First-principles data

PBEsol gives a neutral Al-on-P antisite (site 2 of 5) in AlB6P5As2 (Cm) (42-atom cell) a density of states within about 0.4 eV of the Fermi level of 0.113 states/eV per atom.
HSE06 gives Hf$_3$Ni$_2$SiGe$_3$ (Cm, no. 8) a density of states within about 0.4 eV of the Fermi level of 0.282 states/eV per atom and an energy of mixing from Hf3Ni2Si4 and Hf3Ni2Ge4 in the C2/m structure of 2.586 meV/atom.
mBEEF gives Ir-site Pt in Fe$_3$Ir (P4/mmm, no. 123) (on 1 of 8 sublattice sites) a density of states within about 0.4 eV of the Fermi level of 0.547 states/eV per atom, a spin polarisation near the Fermi level of -36.36 %, a net spin moment of the cell of 75.68 μB and a largest spin moment on one atom of 3.021 μB.
r2SCAN+rVV10 predicts that a neutral Ti vacancy (site 2 of 3) in Ti4Ni2P3 (Amm2) (36-atom cell) has a density of states within about 0.4 eV of the Fermi level of 0.603 states/eV per atom.
PBEsol gives a neutral Ir-on-Bi antisite defect in IrAgBi$_2$O$_8$ (P2/m, no. 10) (calculated in a cell of 24 atoms) a density of states within about 0.4 eV of the Fermi level of 0.527 states/eV per atom.
HSE06 predicts that Sn-site Bi (next to 2 Ag and 5 Au) in Au$_7$AgIn$_6$Sn$_2$ (Pmm2, no. 25) (on 1 of 4 sublattice sites) has a density of states within about 0.4 eV of the Fermi level of 0.261 states/eV per atom.
HSE03 gives S substituting for N (next to 6 Ti) in HfTi2N3 (P4/nmm) (1 in 24) a density of states within about 0.4 eV of the Fermi level of 0.326 states/eV per atom.
vdW-DF-cx gives YSc2Al (P4/mmm) a density of states within about 0.4 eV of the Fermi level of 1.234 states/eV per atom.
r2SCAN predicts that Au$_3$In$_4$ (I$\bar{4}$3d, no. 220) (remark: doubtful) has a density of states within about 0.4 eV of the Fermi level of 0.284 states/eV per atom.
PBEsol gives CoFe (Pm$\bar{3}$m, no. 221) (remark: doubtful) a density of states within about 0.4 eV of the Fermi level of 0.907 states/eV per atom.
HSEsol gives In-site Pb in Yb$_2$Pd$_2$In (P4/mbm, no. 127) (on 1 of 6 sublattice sites) (remark: doubtful) a density of states within about 0.4 eV of the Fermi level of 0.387 states/eV per atom.
BEEF-vdW gives W-site Li in beta-tungsten diphosphide (with 25% lithium) a density of states within about 0.4 eV of the Fermi level of 0.262 states/eV per atom.
optB88-vdW predicts that a neutral As-site vacancy (site 2 of 2) in Y$_8$SiAs$_4$S$_3$ (R$\bar{3}$m, no. 166) (calculated in a cell of 32 atoms) has a density of states within about 0.4 eV of the Fermi level of 0.312 states/eV per atom.
PBEsol gives Co-site Fe in RhCo$_3$ (P6$_3$/mmc, no. 194) (on 1 of 18 sublattice sites) a density of states within about 0.4 eV of the Fermi level of 1.258 states/eV per atom, a spin polarisation near the Fermi level of -8.16 %, a net spin moment of the cell of 33.74 μB and a largest spin moment on one atom of 2.506 μB.
PBEsol gives NbW$_2$MoCo$_8$ (P3m1, no. 156) a density of states within about 0.4 eV of the Fermi level of 1.489 states/eV per atom.
HSE06+D3(BJ) predicts that MoReSe$_4$ (Pmmn, no. 59) has a density of states within about 0.4 eV of the Fermi level of 0.328 states/eV per atom.
r2SCAN gives YRuZn2 (I4/mmm) a density of states within about 0.4 eV of the Fermi level of 0.352 states/eV per atom.
LDA predicts that Cr$_2$Nb$_2$C$_3$Si (P3m1, no. 156) has a density of states within about 0.4 eV of the Fermi level of 0.765 states/eV per atom, a spin polarisation near the Fermi level of 25.99 % and a largest spin moment on one atom of 1.512 μB.
PBEsol gives neutral interstitial Ag in Cr$_2$AgS$_4$ (I4$_1$/amd, no. 141) (calculated in a cell of 28 atoms) a density of states within about 0.4 eV of the Fermi level of 0.401 states/eV per atom, a spin polarisation near the Fermi level of 81.57 %, a net spin moment of the cell of 21.01 μB and a largest spin moment on one atom of 2.627 μB.
OFR2 predicts that C-site P (next to 3 Mo and 1 Si) in MoSi$_2$C$_3$ (P6$_3$mc, no. 186) (on 1 of 24 sublattice sites) has a density of states within about 0.4 eV of the Fermi level of 0.318 states/eV per atom.
r2SCAN predicts that Si substituting for Ge (site 5 of 5) in Sn6CGe5 (P1) (1 in 10) has a density of states within about 0.4 eV of the Fermi level of 0.156 states/eV per atom.
SCAN predicts that CoNi$_2$Ga (P4/mmm, no. 123) has a density of states within about 0.4 eV of the Fermi level of 0.549 states/eV per atom, a spin polarisation near the Fermi level of -43.97 % and a largest spin moment on one atom of 1.721 μB.
BEEF-vdW gives Ge substituting for Si in Fe2Si (P-3m1) (1 in 12) a density of states within about 0.4 eV of the Fermi level of 0.637 states/eV per atom, a spin polarisation near the Fermi level of 27.27 %, a net spin moment of the cell of 24.17 μB and a largest spin moment on one atom of 2.559 μB.
optB86b-vdW gives Ir$_3$Pt (I4/mmm, no. 139) a density of states within about 0.4 eV of the Fermi level of 1.133 states/eV per atom.
PBEsol predicts that Ag-site Li (site 1 of 3) in Ba$_2$Ag$_4$Zn$_3$Ga (C222, no. 21) (on 1 of 12 sublattice sites) has a density of states within about 0.4 eV of the Fermi level of 0.531 states/eV per atom.
optPBE-vdW predicts that Hf$_4$Ru$_5$Zn (P4/mmm, no. 123) has a density of states within about 0.4 eV of the Fermi level of 0.444 states/eV per atom.
r2SCAN gives HfCoAs (Pnma, no. 62) a density of states within about 0.4 eV of the Fermi level of 0.393 states/eV per atom.
r2SCAN+D3(BJ) gives Nb-site Ta in NbWMoS$_6$ (P3m1, no. 156) (on 1 of 4 sublattice sites) (remark: doubtful: the cells may differ in a second way, such as a distortion that only some of them made, so their differences needn't come from the stated change) a density of states within about 0.4 eV of the Fermi level of 0.236 states/eV per atom.
AM05 predicts that Sc-site Cd (14-fold site) in Mg$_4$Sc$_3$Ag (P4/mmm, no. 123) (on 1 of 12 sublattice sites) has a density of states within about 0.4 eV of the Fermi level of 0.817 states/eV per atom.
r2SCAN gives Pt5Ni3Cu8 (C2/m) a density of states within about 0.4 eV of the Fermi level of 0.710 states/eV per atom.
TPSS predicts that Se-site As in VZrS$_2$Se$_2$ (P$\bar{3}$m1, no. 164) (with 25% arsenic) has a density of states within about 0.4 eV of the Fermi level of 0.449 states/eV per atom, a spin polarisation near the Fermi level of 31.67 %, a net spin moment of the cell of 1.063 μB and a largest spin moment on one atom of 1.225 μB.
r2SCAN predicts that Zr-site Sn (site 1 of 2) in Zr$_2$NbMo$_3$N$_6$ (P312, no. 149) (on 1 of 6 sublattice sites) has a density of states within about 0.4 eV of the Fermi level of 0.364 states/eV per atom.